reaction Ta((CH3)3CN)(N(CH3)2)2* → Ta((CH3)3CN)(N(CH3)2)* + N(CH3)2* on Al-terminated Al3Ta(110); rev-vdW-DF2; stretched Ta-N bond length in the TS geometry (bond breaking) 3.29 angstrom; imaginary frequency of the transition state (magnitude, rigid slab) 90 cm^-1; Bader charge on the adsorbate in the transition state (net) -2.04 e; ZPE correction to Ea,fwd -0.05 eV